Compound	Space group	Functional	Remark	Formation energy from the elements [eV per atom]
CoCrH6	R-3	DFT (PBEsol)	-	0.17
HgSiCl6	R-3	HSE06 hybrid DFT	-	-0.81
CrIr2Te4	C2/m	r2SCAN meta-GGA	doubtful: it includes the strain energy of another functional's geometry	-0.29
MoSeTe	Pmn2_1	DFT (PBEsol)	-	-0.26